Formula; Space group; Functional; Remark; Energy relative to the Cm order with 42% unlike pairs [meV/atom]
monoclinic ordered In0.75Ga0.25N; Pm; HSE06 hybrid DFT; doubtful: it includes the strain energy of another functional's geometry; -7.182